When Hf1 Mg3 Pd6 Ti2 [Cmmm] is calculated with optB86b-vdW (remark: doubtful: it includes the strain energy of another functional's geometry), the formation energy is -0.64 eV/atom.
We ran SevenNet-0 (machine-learned potential) on SrNiSi [P213] and found that its formation energy is -0.51 eV/atom.
When MgTi2O4 [Cmcm] is calculated with HSE06, the formation energy is -2.89 eV/atom.
We ran HSE06 on ordered Mg0.2Cd0.4Hg0.4Se [I-4m2] (remark: doubtful: it includes the strain energy of another functional's geometry) and found that its formation energy is -0.71 eV/atom.
We ran HSE06 on Ag5 La1 Zn7 [C2] (remark: doubtful: it includes the strain energy of another functional's geometry) and found that its formation energy is -0.11 eV/atom.
We ran PBEsol on Ga1 Ru2 V1 [P42/mmc] and found that its formation energy is -0.41 eV/atom.
We ran mBEEF on ordered Hf0.5Ti0.5NiSi0.5Ge0.5 [Cm] (remark: doubtful: it includes the strain energy of another functional's geometry) and found that its formation energy is -0.79 eV/atom.
We ran optB86b-vdW on Ni4 Ru8 Ti1 V3 [I4/mmm] (remark: doubtful: it includes the strain energy of another functional's geometry) and found that its formation energy is -0.20 eV/atom.